solid Ga2(NEt2)2(tBu)Cl3 (molecular crystal, space group P21/c, Z = 4 in the primitive cell) was studied in PBE0-D4//rev-vdW-DF2 (remark: the same calculation in rev-vdW-DF2 missed its lab check on differences between like compounds), where its ΔE_sub (static, no vibrations) equals 115.2 kJ/mol, its ΔH_subl at 298 K (est., static energy less 2RT) equals 110.2 kJ/mol and its D4 contribution to ΔE_sub (static) equals 120.0 kJ/mol.
Within rev-vdW-DF2, solid C12H32N4Si (SMILES CC(C)N[Si](NC(C)C)(NC(C)C)NC(C)C) (molecular crystal, space group C2, 1 formula unit per primitive cell) (remark: this method missed its lab check on differences between like compounds; this functional's sublimation energies depend on the pseudopotentials) is found to have a ΔE_sub (static, no vibrations) of 133.7 kJ/mol, a heat of sublimation at 298 K of 127.9 kJ/mol, a ΔE (crystal → unrelaxed gas-phase molecules) of 135.8 kJ/mol and an energy of the gas-phase optimised molecule relative to the isolated molecule in its crystal conformation of -2.1 kJ/mol.